{"compound": "aqueous [V(H2PO4)(H2O)5]²⁺", "system": "octahedral, triplet, ligand bound by 1 phosphoryl O, protonated at phosphoryl O ×2; ligand, in any protonation state: phosphate", "method": "ωB97M-V/SMD//B3LYP-D4 with no outer waters", "Wiberg bond order from V to the ligand's phosphoryl O": 0.57, "lowest Wiberg bond order from V to water": 0.34, "highest Wiberg bond order from V to water": 0.38}